First-principles data

Crystal; Case; Method; Remark; ¹⁷O C_Q [MHz]; η_Q
amorphous InGaZnO4 (cooled at 270 K/ps); "O atom (bonded to 2 In and 2 Zn; 3.76 Å from the defect) at an O vacancy holding two H (charge +2; as one H on metal and a hydroxyl; the missing O was bonded to 1 In, 1 Ga and 2 Zn; nearest metals Ga at 1.8 Å, In at 2.1 Å, Zn at 2.4 Å, Zn at 2.5 Å and In at 3.5 Å)"; DFT-r2SCAN; "such values missed their lab check; a learned potential made the glass"; 3.40; 0.61